Calculated properties

1. Sc4Ni2In5 (space group P2/m): r2SCAN mean atomic volume 20.3 Å3/atom
2. Sc6Mg5Ge (space group Cmmm): r2SCAN mean atomic volume 22.1 Å3/atom